Simulation summary

hybrid DFT (HSE06) predicts that K6Co4O11 (space group C2/m) has a V/N of 18.0 A^3/atom. DFT (r2SCAN) gives trigonal TlIn(SeO4)2 (space group P321, #150) a V/N of 16.3 A^3/atom. DFT (r2SCAN) gives rhombohedral BaSiF6 (space group R-3m, #166) a density of 4.44 g/cm3, an energy above the convex hull of competing phases of -159 meV/atom and an energy of cohesion of 5.34 eV/atom. Experiment gives BaSiF6 (R-3m) a density of 4.279 g/cm³ (listed as specific gravity). r2SCAN+rVV10 gives Tl4TeO5 (space group I4/m) a density of 9.52 g/cm3 and an energy of cohesion of 3.60 eV/atom. r2SCAN+U gives triclinic LiCoCrO3(PO4) (space group P1, #1) (remark: the magnetic order is undecided) a max. atomic moment of 2.56 μB, a net magnetization of 0.23 T and an energy by which FM order is favored over the best competing order of -0.3 meV per magnetic atom. r2SCAN+U gives cubic Ba2PdMoO6 (space group Fm-3m, #225) a V/N of 14.0 A^3/atom. DFT-PBE predicts that monoclinic BeIn2Cl4 (space group P21, #4) has a V/N of 30.2 A^3/atom. DFT (r2SCAN) gives VMn2H6 (space group Immm) a theoretical band-gap energy of 0.00 eV. hybrid DFT (HSE06) predicts that tetragonal BeAl2S4 (space group I-42m, #121) has a theoretical Eg (direct) of 3.97 eV. r2SCAN+U gives monoclinic LiCoPO4 (space group Cc, #9) a heat of formation of -2.26 eV/atom. r2SCAN+U gives Li2Co3F12 (space group P1) (remark: the magnetic order is undecided) a net magnetization of 0.00 Bohr magnetons per atom. DFT (r2SCAN) gives monoclinic Mg3VO4 (space group P21/m, #11) a heat of formation of -2.78 eV/atom. DFT (r2SCAN) gives cubic AlP a density of 2.34 g/cm3, an energy above the convex hull of competing phases of -587 meV/atom and an energy of cohesion of 4.23 eV/atom. As measured, it has a density of 2.4 g/cm³ (cubic, 300 K) and a cohesive energy of 4.26 eV per atom (bulk 3D crystal). r2SCAN+rVV10 predicts that tetragonal Rb2ZrI6 (space group P4/mnc, #128) has a density of 4.51 g/cm3, an energy above the convex hull of competing phases of -54 meV/atom and an energy of cohesion of 3.22 eV/atom. r2SCAN+rVV10 predicts that K2TeCl2F4 (space group I4/mmm) has a theoretical Eg (direct) of 3.08 eV. r2SCAN+rVV10 predicts that rhombohedral Cs4Al3Cl13 (space group R3, #146) has a V/N of 35.4 A^3/atom.